Q: What does r2SCAN+rVV10 give for SbOSe [C2, monoclinic] (remark: without LO-TO splitting)?
A: The maximum zone-center phonon frequency (no LO-TO splitting) is 590 cm-1.